DFT results

TiNiSi4 [P4/mmm, No. 123], biaxially strained by +1.6% in the (100) plane by DFT-PBEsol -> phonon-limited resistivity at 300 K 15.9 μΩ cm
VTaNb [P3m1, No. 156], fixed TiTaNb cell by DFT (r2SCAN) (remark: doubtful) -> phonon-limited resistivity at 300 K 53.3 μΩ cm
SrPd4Ag [F-43m, No. 216] by DFT (r2SCAN) -> phonon-limited resistivity at 300 K 21.7 μΩ cm
TaAg2 [Cmcm, No. 63] by DFT (r2SCAN) -> phonon-limited resistivity at 300 K 38.1 μΩ cm